First-principles data

SiH3Cl adsorbed on bare TiN(100), coverage 0.86 per nm², intact by r²SCAN+rVV10 (remark: the program warned about an electronic state; at best metastable, as a reacted form is lower in r2SCAN+rVV10) → surface deformation energy 0.17 eV, adsorbate distortion energy 1.08 eV, interaction term of the adsorption energy, with adsorbate and surface in their deformed geometries -2.11 eV, nonlocal dispersion contribution to the adsorption energy -0.27 eV, ZPE change on adsorption 0.06 eV, top harmonic vibrational wavenumber of the adsorbate 2132 1/cm
an O vacancy holding two H in amorphous In-Zn oxide (In:Zn = 1:1), mean over sites, Fermi level at the conduction band minimum, against ½O2 and ½H2 by DFT-r2SCAN (remark: a learned potential made the glass; not checked against measurements) → formation energy in charge state +2 1.60 eV, formation energy in charge state 0 4.07 eV